## HfZrTiIn [P4/nmm, tetragonal]
r2SCAN results
plasma frequency: 2.52 eV
rms Fermi velocity: 2.25 ×10⁵ m/s
resistivity times mean free path: 19.5 ×10⁻¹⁶ Ω m²
lowest plasma frequency: 1.41 eV
highest plasma frequency: 2.92 eV
resistivity times mean free path along best axis: 14.7 ×10⁻¹⁶ Ω m²